First-principles data

| compound | case | functional | remark | transition level above valence band of amorphous Hf0.5Zr0.5O2 (+1/-1) [eV] | transition level below conduction band of amorphous Hf0.5Zr0.5O2 (+1/-1) [eV] | transition level above valence band of amorphous SiO2 (+1/-1) [eV] | transition level below conduction band of amorphous SiO2 (+1/-1) [eV] |
|---|---|---|---|---|---|---|---|
| H interstitial near the amorphous Hf$_{0.5}$Zr$_{0.5}$O$_2$/amorphous SiO$_2$ interface | 4.5 Å deep in the amorphous Hf$_{0.5}$Zr$_{0.5}$O$_2$ measured from interface #1, number of bonds: 1 to O for charge +2 e, 1 to Hf and 1 to Zr for charge -2 e | DFT-HSE06 | one site in one model; its depth differs with its charge; this method missed its lab check | 3.93 | 1.38 | 4.64 | 2.84 |